r2SCAN molecular dynamics predicts that the recoil ejection of TiO from the surface of initially bare TiN(100) surface with N replaced by 2 O (11.2 per nm²) (TiO kicked as a unit along the outward surface normal, shared ligands included, bound by 4 Ti-O and 2 O-Ti bonds, Ti 0.44 Å below the topmost atom, 0.71 nm² supercell, T = 0 K, one 11.08 eV recoil trajectory) has a TiO restoring force (t = 111.62 fs) of 0.68 eV/Å, a TiO restoring force (t = 148.1 fs) of 0.28 eV/Å and a TiO restoring force (t = 190.21 fs) of 0.15 eV/Å.